Calculated properties

At the r²SCAN level, V4Mn3Ir (Pmmm) shows a V-3d N(EF) per eV per V atom of 0.68, a Mn-3d N(EF) per eV per Mn atom of 0.30 and an Ir-5d N(EF) per eV per Ir atom of 0.72.
According to r²SCAN, orthorhombic TbNiSn intermetallic (Pnma, #62) has a Tb-5d N(EF) per eV per Tb atom of 0.58, a Ni-3d N(EF) per eV per Ni atom of 0.55, a Sn-5s N(EF) per eV per Sn atom of 0.023 and a Sn-5p N(EF) per eV per Sn atom of 0.41.
At the r2SCAN+U+rVV10 level, NiH2P2O6·6H2O (P21/c) shows an O 2p orbital occupancy per atom of 5.0 and a band center ε_2p − E_VBM of occupied O states of -3.61 eV.
According to r²SCAN, orthorhombic BaMg5Zn2 intermetallic (Immm, #71) has a wavelength of the dip in R(λ) of 400 nm and a reflectance R(λ_dip) of 66 %.
At the r²SCAN level, tetragonal LiNd5S8 (lithium neodymium sulfide) (I-4, #82) (remark: 4f levels left out) shows a distance to the convex hull of 13 meV/atom and a density ρ of 5.21 g/cm^3.
According to r²SCAN, tetragonal Nb2WGa2 intermetallic (P4/mbm, #127) has a Nb-4d N(EF) per eV per Nb atom of 0.45, a W-5d N(EF) per eV per W atom of 0.47, a Ga-4s N(EF) per eV per Ga atom of 0.003 and a Ga-4p N(EF) per eV per Ga atom of 0.058.
At the r2SCAN+rVV10 level, monoclinic Ca4SnSe5 (calcium tin selenide) (C2/m, #12) shows an elastic stiffness constant C46 of -11.4 GPa.
At the r²SCAN level, tetragonal CaPt2Ga2 intermetallic (I4/mmm, #139) shows a Ca-3d N(EF) per eV per Ca atom of 0.30, a Pt-5d N(EF) per eV per Pt atom of 0.21, a Ga-4s N(EF) per eV per Ga atom of 0.040 and a Ga-4p N(EF) per eV per Ga atom of 0.33.
According to r²SCAN, orthorhombic Sr3Mn2Sn7 intermetallic (Cmmm, #65) has a maximum spin moment within an atomic sphere of 3.83 μ_B.
At the r²SCAN level, tetragonal Li4Au5 intermetallic (I4/mmm, #139) shows a mean interband ε″ (800–2500 nm) of 45.
At the r2SCAN+rVV10 shifted to the HSE06 gap level, monoclinic Pt2SnSe6 (platinum tin selenide) (C2/m, #12) shows a theoretical onset energy in excess of the band gap Eg of 0.60 eV, a direct optical absorption onset E_onset at 10 μm⁻¹ of 1.97 eV, a coefficient of direct absorption for 589 nm light of 26 per μm and an ideal solar conversion efficiency of a 0.5 micron thick PV cell without phonon-assisted absorption of 16.2 %.
At the r²SCAN level, orthorhombic MgAu6In intermetallic (Amm2, #38) shows an Au–Au nearest-neighbor distance of 2.88 Å, a nearest-neighbour Au–In distance of 2.91 Å and a nearest-neighbour Mg–Au distance of 2.91 Å.
According to r²SCAN, orthorhombic FeCo6Ni intermetallic (Amm2, #38) has a Bader volume averaged over Fe sites of 10.3 Å3, a Bader volume averaged over Co sites of 10.8 Å3 and a Bader volume averaged over Ni sites of 11.1 Å3.
According to r²SCAN, orthorhombic YNiRh2Si2 (yttrium nickel rhodium silicide) (Imma, #74) has a nearest-neighbour Ni–Si distance of 2.33 Å, a nearest-neighbour Rh–Si distance of 2.42 Å and a nearest-neighbour Y–Rh distance of 2.99 Å.
According to r²SCAN, tetragonal La2Pt4BiSb3 (lanthanum platinum bismuth antimonide) (P-4m2, #115) has a Fermi-level DOS including spin-orbit effects of 0.37 per eV per atom.
At the r2SCAN shifted to the HSE06 gap level, BaAgRhF6 (P312) shows an index of refraction at 589 nm for light polarized perpendicular to the c-axis of 1.60 and a c-axis refractive index at 589 nm of 1.58.
According to r2SCAN shifted to the HSE06 gap, orthorhombic SrMgF4 (strontium magnesium fluoride) (Cmc2_1, #36) has a long-wavelength index of refraction of 1.43, an ε∞ of 2.05, a RI at 589 nm of 1.44, an optical anisotropy Δn in the long-wavelength limit of 0.015, a 589 nm birefringence of 0.015 and an Abbe number Vd of 110.
At the r²SCAN level, cubic FeRhIrAl intermetallic (F-43m, #216) shows an ε′(633 nm) of 15 and an optical dielectric constant (imaginary part, 633 nm) of 26.
According to r2SCAN+U, K2NaCrO4 (I-4) has a m*_DOS (electrons) of 7.1 m0, a 300 K effective density of conduction-band states NC of 4.7e+20 cm^-3, an energy separation to the next conduction band of the same spin of 0.87 eV, an effective hole mass of 16 m0, a mdh* of 12 m0 and a Nv at 300 K of 1e+21 cm^-3.
At the r2SCAN shifted to the HSE06 gap level, tetragonal NaCd2GaS4 (sodium cadmium gallium sulfide) (I-42m, #121) shows a direct optical absorption onset E_onset at 1 μm⁻¹ of 2.88 eV, a theoretical onset energy in excess of the band gap Eg of 0.12 eV, a direct optical absorption onset E_onset at 10 μm⁻¹ of 3.92 eV, a coefficient of direct absorption for 589 nm light of 0.00 per μm and an ideal solar conversion efficiency of a 0.5 micron thick PV cell without phonon-assisted absorption of 6.1 %.
According to r²SCAN, monoclinic MnFeOTe (P2_1/m, #11) has a density of electronic states at εF of 0.28 per eV per atom.
At the r2SCAN+rVV10 level, AgIn3As2S2 (P-4m2) shows an in-plane (ab) hole effective mass of 0.55 m0 and a mh* (∥ c) of 0.85 m0.
According to HSE, triclinic K7(P6O18)(NO3)·H2O (P1, #1) has a theoretical direct gap Eg^dir of 5.84 eV and a theoretical band gap with SOC of 5.82 eV.
According to r²SCAN, orthorhombic Sc2PtSi (scandium platinum silicide) (Amm2, #38) has an average net Bader charge per Sc atom of 1.62 e, an average net Bader charge per Pt atom of -2.02 e and an average net Bader charge per Si atom of -1.21 e.
According to r2SCAN+rVV10, monoclinic C14H12F2O8Zn (C2/c, #15) has a theoretical band gap of 3.19 eV.
At the r2SCAN+rVV10 level, rock-salt DyBi shows a density of electronic states at εF of 0.12 per eV per atom.
According to r²SCAN, Sc4Pd2AgIn (R-3m) has a rigidity modulus of 33.1 GPa, an E of 89.5 GPa, a negative ratio of transverse to axial strain of 0.35, a density ρ of 6.56 g/cm^3, a bulk modulus B of 99.4 GPa and a universal anisotropy index A^U of 0.29.
According to r²SCAN, K4Pm3AcO8 (R-3m) has an E(VB) − E(VB−1) of 0.00 eV.
At the r²SCAN level, hexagonal CaRh3B2 (calcium rhodium boride) (P6/mmm, #191) shows an ωp of 3.82 eV, a square root of the mean-square Fermi velocity of 6.49 ×10⁵ m/s, a ρ0λ product of 22.7 ×10⁻¹⁶ Ω m², a smallest principal plasma frequency of 3.42 eV, a ħω_p (max) of 4.51 eV and a product of bulk resistivity and mean free path (ρ0λ) along the optimal axis of 16.6 ×10⁻¹⁶ Ω m².
At the r2SCAN+rVV10 level, tetragonal Rb2SnBrCl5 (I4mm, #107) shows a nearest-neighbour Sn–Cl distance of 2.44 Å, a nearest-neighbour Sn–Br distance of 2.59 Å and a nearest-neighbour Rb–Br distance of 3.58 Å.
According to r²SCAN, monoclinic Ca3Cu3Si (calcium copper silicide) (C2/m, #12) has an interband part of Im ε(ω) at a photon energy of 3 eV of 6.2 and an interband part of Im ε(ω) at a photon energy of 5 eV of 4.4.
At the r²SCAN level, tetragonal Hf3Mn2Rh intermetallic (P4/mmm, #123) shows a lightness (L*) of 76, an a* (CIELAB colour) of 2, a CIE b* of 0.00 and a CIELAB chroma of 2.